Simulation summary

[r2SCAN meta-GGA] SrAl2Sb2 (R-3m): computed Eg = 0.2 eV
[HISS] TaVPt2Al2 (P-4m2): computed Eg = 1.3 eV
[PBEsol+DMFT] V4WC4 (I4/m): computed Eg = 0.0 eV
[DD-r2SCANH] triclinic ordered InSe2.5S0.5 (P1, #1), +2% uniaxial strain along [001], other dimensions held: computed Eg = 1.6 eV
[HISS] Sn2Ge2Te5Se3 (P1) (remark: doubtful: it relaxed to a cell whose proportions differ from the given one's by over 8%): computed Eg = 1.1 eV
[ωB97X] trigonal InAl2P2As (P3m1, #156), on the lattice of GaAl2P2As: computed Eg = 6.4 eV
[HSE06 hybrid DFT] tetragonal Au2GaBS4 (I-4, #82): computed Eg = 1.6 eV
[HSE06 hybrid DFT] InGa3P2Sb2 (P-4m2), on the lattice of InGa3P2As2: computed Eg = 0.6 eV
[HISS] tetragonal KAuSe2 (P4/mbm, #127), -1% biaxial strain in the (100) plane: computed Eg = 2.1 eV
[DD-RSH-CAM] ScGaAlN3 (I4mm), at 4 GPa: computed Eg = 2.2 eV
[r2SCAN0] hexagonal BN: computed Eg = 6.6 eV [observed: band gap 5.9 eV (hexagonal, direct)]
[AM05] orthorhombic ordered ZrTa0.5Nb0.5Ge (Immm, #71): computed Eg = 0.0 eV
[DFT-LDA] tetragonal V8Au (I4/mmm, #139), +2% biaxial strain in the (001) plane: computed Eg = 0.0 eV
[TASK] monoclinic AlGa2P2Sb (Cm, #8), -2% biaxial strain in the (100) plane: computed Eg = 1.2 eV
[HSE06+D3(BJ)] monoclinic Hf2ZrS2Se4 (C2/m, #12): computed Eg = 0.9 eV
[DFT (PBEsol)] monoclinic Ba2AuIn3 (Cm, #8), +3% biaxial strain in the (001) plane: computed Eg = 0.0 eV
[HSE06+D3(BJ)] monoclinic Bi2S2Te (C2/m, #12), +1.5% uniaxial strain along [100], other dimensions held: computed Eg = 1.6 eV
[r2SCAN+SOC] Ru2CoAl4 (R-3m), -1% uniaxial strain along [11-20]: computed Eg = 0.0 eV
[r2SCAN+D4] rhombohedral CsRb2SbF6 (R3, #146): computed Eg = 4.9 eV
[r2SCAN meta-GGA] hexagonal ReRu2 (P6_3/mmc, #194): computed Eg = 0.0 eV
[HSE06 hybrid DFT] rhombohedral In5NAs3Sb (R3m, #160): computed Eg = 0.0 eV
[DSH] tetragonal InAl2PAs2 (I-4m2, #119): computed Eg = 2.1 eV
[HSE06 hybrid DFT] SrLaAgSeTe2 (Cmcm): computed Eg = 1.6 eV
[rev-vdW-DF2] orthorhombic La3Tl2 (Immm, #71): computed Eg = 0.0 eV
[HSE06 hybrid DFT] Sr2ZnPbTe4 (P2/m): computed Eg = 1.1 eV
[r2SCAN meta-GGA] trigonal ordered Mg0.5Zn0.5S0.75Te0.25 (P3m1, #156), at 4 GPa: computed Eg = 0.7 eV
[DFT (PBEsol)] SiGe (P-6m2), +3.6% shear strain between [0001] and [11-20]: computed Eg = 0.2 eV [observed: Si0.5Ge0.5 (alloy, amorphous): optical gap 1.43 eV (film, hydrogenated a-Si,Ge:H, about 50 at.% Ge, magnetron sputtered, Tauc plot)]
[HSE06 hybrid DFT] Pt2IrAg (Pmmm): computed Eg = 0.0 eV
[DFT (PBEsol)] rhombohedral Ta2Co3Cu (R-3m, #166), +6.75% shear strain between [0001] and [1-100]: computed Eg = 0.0 eV
[HSE06 hybrid DFT] YTi2N3 (I4/mmm), at 6 GPa: computed Eg = 0.0 eV
[N12-SX] monoclinic SrCd5Se6 (C2/m, #12): computed Eg = 1.2 eV
[HSE06 hybrid DFT] rhombohedral Ga2O3 (R3m, #160), -0.5% biaxial strain in the (0001) plane: computed Eg = 3.8 eV [observed: unstrained Ga2O3 (C2/m): band gap 4.9 eV (bulk)]